Calculated properties

Formula & Space group & Case & Functional & Cutoff frequency for 50% of the phonon heat transport in 100 nm grains [cm⁻¹] & Cutoff frequency for 90% of the phonon heat transport in 100 nm grains [cm⁻¹] \\
\hline
ZrSnS$_3$ & Pnma & 300 K & r2SCAN+rVV10 & 65 & 153 \\
CoMnO$_3$ & R-3 & 300 K & r2SCAN+U & 119 & 260 \\
Cd$_2$Sn$_2$AsP$_3$ & C2 & 600 K & r2SCAN+rVV10 & 44 & 110 \\
Ca$_5$Si$_2$O$_8$(SO$_4$) & Pnma & 300 K & r²SCAN & 81 & 349 \\
Zr$_2$Ru$_3$Sb$_2$ & R3m & 300 K & r²SCAN & 102 & 178 \\
CeSF & P4/nmm & 600 K & r²SCAN & 76 & 216 \\
FeTa$_2$S$_6$ & Cm & 300 K & r2SCAN+rVV10 & 67 & 138 \\
SrZrSi2O7 & P21/c & at 600 K & r²SCAN & 60 & 252 \\
Ce$_2$Ac$_2$O$_7$ & Fd-3m & 300 K & r²SCAN & 48 & 187 \\
Gd$_2$Ge$_2$O$_7$ & P4$_1$2$_1$2 & 300 K & r²SCAN & 60 & 124 \\
Ca$_5$As$_4$ & Cmce & 600 K & r2SCAN+rVV10 & 55 & 150 \\
ZnGeAs$_2$ & P-4m2 & 300 K & r²SCAN & 78 & 151 \\
BiScIrO$_6$ & P-31c & 600 K & r²SCAN & 59 & 434 \\
Ba$_4$Bi$_2$O & I4mm & 300 K & r2SCAN+rVV10 & 41 & 115 \\
FeSeS & Pmn2$_1$ & 300 K & r²SCAN & 139 & 256 \\
SiSe$_2$ & P2$_1$/c & 300 K & r2SCAN+rVV10 & 43 & 160 \\
FeSn(BO$_3$)$_2$ & P-1 & 300 K & r2SCAN+U & 109 & 265 \\
NiAs-type MgSe & - & 300 K & r²SCAN & 105 & 196 \\
Ag2Mg2TeO6 & C2/m & at 300 K & r²SCAN & 103 & 233 \\
BaYAgTe$_2$Se & Cmcm & 600 K & r2SCAN+rVV10 & 37 & 95 \\
La$_3$ONS$_2$ & C2/m & 600 K & r²SCAN & 58 & 141 \\
Ca$_2$AuAs & Fm-3m & 300 K & r²SCAN & 109 & 189 \\
CuPS$_4$ & C2/c & 300 K & r2SCAN+rVV10 & 89 & 221 \\
inverse spinel MgGa$_2$O$_4$ & P4$_1$22 & 300 K & r²SCAN & 107 & 218 \\
MnPt$_3$O$_6$ & Cmmm & 600 K & r2SCAN+U & 98 & 252 \\
SrZn2P2 & P-3m1 & at 300 K & r²SCAN & 80 & 119 \\
LuWO$_4$ & P2/c & 300 K & r2SCAN+U & 79 & 328 \\
cubic GdNiSb & - & 600 K & r²SCAN & 81 & 137 \\
BaSrGaGeN & P2$_1$/m & 300 K & r2SCAN+rVV10 & 57 & 115 \\
LaAsP4 & P21/m & at 600 K & r²SCAN & 59 & 134 \\
YCuSe$_2$ & C2/m & 300 K & r²SCAN & 45 & 116 \\
CdBeS$_2$ & Pmc2$_1$ & 600 K & r²SCAN & 62 & 233 \\